Computed values

According to TASK on r2SCAN+rVV10 geometries, a shorted FeCAP made of (111)-oriented Pca21 Hf0.5Zr0.5O2 and Ru(0001) electrodes (6 cation monolayers, chemically ordered alloy, epitaxially strained hcp Ru, ideal abrupt monodomain, nonpolar reference cubic fluorite, Al substituted for the electrode metal in the plane next to the film at the top interface, P pointing toward the bottom, away from the top interface) (remark: the same calculation in HSE06 missed its lab check) has an electron barrier (interface that the polarization points away from) of 1.53 eV, an electron barrier (interface that the polarization points toward) of 2.41 eV, a hole barrier (interface that the polarization points away from) of 3.79 eV and a hole barrier (interface that the polarization points toward) of 2.91 eV.

According to PBEsol ΔSCF on r2SCAN+rVV10 geometries, a C atom (in C4H10Ga; bonded to 2 H, C and Ga; C-C 1.53 Å, C-Ga 1.96 Å) of reacted GaEt3 (split into C4H10Ga (on O) and C2H5 (on Ga)) on bare (010)-oriented β-Ga2O3 surface (0.73 nm⁻² coverage) (remark: not checked against measurements; the surface is metastable, as it has a lower form; other products may be lower) has a core-level C 1s binding-energy shift (relative to C bonded to 2 H, C and Ga in gaseous GaEt3) of 0.09 eV.

According to r²SCAN, interstitial H adjacent to substitutional Cl on the O site in red copper oxide (Pn-3m) (charge -2, C1 symmetry, local vibrational mode: the 2nd highest of 3, mainly a stretch of Cu-H) (remark: the structure may be metastable in r2SCAN) has an isotope shift of the harmonic wavenumber (D in place of the defect's H) of -329.3 cm-1 and a harmonic H/D wavenumber ratio (D in place of the defect's H) of 1.398.

According to ωB97X-D3(BJ), the gas-phase protolysis Nb(OH)3Cl2 + H2O → Nb(OH)4Cl + HCl has a Nb-O distance (new bond in the first product) of 1.89 Å, a Nb-O Mayer bond order (new bond in the first product) of 1.08, a Hirshfeld charge on the Nb in the first product of 0.98 e, a H-Cl distance (new bond in the second product) of 1.28 Å and a H-Cl Mayer bond order (new bond in the second product) of 0.99.

According to r²SCAN, substitutional Fe on the Mo site in molybdenum hemicarbide (Pbcn) (element-rich limits at μi = μi(pure element) or where a vacancy formation energy reaches zero, other compounds neglected) (remark: not checked against measurements) has a solution energy (Mo-rich, Fe from bulk Fe) of 0.90 eV and a solution energy (C-rich, Fe from bulk Fe) of 0.65 eV.

At the HSE06 level, C on B's site next to Mg on B's site in h-BN (P63/mmc) (at the measured lattice, charge -1, spin 1/2, about C1 symmetry, nucleus: B with 3 N at 1.44 to 1.46 Å, 2.48 Å from the atom with the most spin) (remark: this charge is never the stable one) shows a quadrupole coupling eQVzz/h of ¹¹B of 3.35 MHz, a field-gradient asymmetry η of 0.10, a net spin on the atom (in its Voronoi cell) of 0.044 electrons, a net s spin on the atom (in its PAW sphere) of 0.002 electrons and a net p spin on the atom (in its PAW sphere) of 0.024 electrons.

At the LDA level, perovskite SrTiO3 with 4 Ba for Sr and 4 Zr for Ti in 8 formula units (one quasi-random cell, stress-free, space group P1, pseudocubic axes a ≤ b ≤ c) (remark: the same calculation in PBEsol on the r2SCAN+rVV10 structure missed its lab check) shows an optical permittivity along a of 5.36, an optical permittivity along b of 5.29 and an optical permittivity along c of 5.34.

According to transition-state theory on rev-vdW-DF2 with r2SCAN+rVV10's prefactor, a single indium adatom supported on monolayer HfS2 in the 1T phase (remark: the same calculation in r2SCAN+rVV10 missed its lab check on barriers) has a rate per path of hopping in the easiest direction (25 °C) of 3e+10 s⁻¹.

According to HSE06 ΔSCF on r2SCAN+rVV10 geometries, a surface Ti atom (bonded to 6 O; 1.5 Å below the adsorbate-free surface's top heavy atom) beside intact adsorbed Hf(OMe)4 on hydroxylated anatase TiO2(001) surface (4.7 terminal OH/nm²) (0.78 nm⁻² coverage) (remark: its lab check passed, but had no case like this; the real surface's full reconstruction is left out; less sure for a transition metal in a compound) has a core-level Ti 2p3/2 binding-energy shift (relative to the substrate's own line) of -0.10 eV.

At the HSE06 (relaxed in HSE06) level, interstitial O in amorphous In-Ga-Zn oxide (In:Ga:Zn = 1:2:1) (remark: a learned potential made the glass; not checked against measurements; it may sooner change its charge at some sites; a lower hop is often missed) shows a standard deviation over sites of the lowest single-hop barrier (charge -2, the spare oxide ion moves on) of 0.33 eV.

At the HSE06 level, substitutional Cr on the Mg site in magnesium monoxide (charge +1, spin 3/2, about Oh symmetry, nucleus: Cr with 6 O at 2.02 Å, part of the defect and with the most spin) (remark: transition-metal guests' couplings missed their lab check; the orbital term is left out, and may be large) shows a principal ⁵³Cr hyperfine value (smallest in size) of 29.9 MHz, a principal ⁵³Cr hyperfine value (middle in size) of 29.9 MHz, a principal ⁵³Cr hyperfine value (largest in size) of 29.9 MHz and a core-polarization part of the isotropic ⁵³Cr hyperfine coupling of 54.8 MHz.

According to r²SCAN, C on O's site next to Ca on Hf's site in monoclinic HfO2 (P21/c) (charge +2, on the O site with 3 Hf at 2.04 to 2.14 Å) (remark: such values missed their lab check) has an initial-state O 1s binding-energy shift from the perfect crystal (one atom 1.6 Å from the defect's centre) of 2.58 eV, an initial-state O 1s binding-energy shift from the perfect crystal (one atom 2.0 Å from the defect's centre) of 2.66 eV, an initial-state O 1s binding-energy shift from the perfect crystal (one atom 2.3 Å from the defect's centre) of 0.23 eV, an initial-state O 1s binding-energy shift from the perfect crystal (one atom 2.4 Å from the defect's centre) of 0.09 eV, an initial-state O 1s binding-energy shift from the perfect crystal (one atom 2.9 Å from the defect's centre) of -0.12 eV and an initial-state O 1s binding-energy shift from the perfect crystal (one atom 3.1 Å from the defect's centre) of 0.43 eV.